When a 5-atom Sn nanocluster on the Si(100)-(2×1) surface whose dimer atoms are each terminated by one H (lowest-energy structure found, unreacted with the surface) is calculated with rev-vdW-DF2 (remark: the same calculation in r2SCAN+rVV10 missed its lab check; rests on an intact structure that is metastable against reacting with the surface), the energy to split into adsorbed clusters of 3 and 2 atoms is 2.44 eV.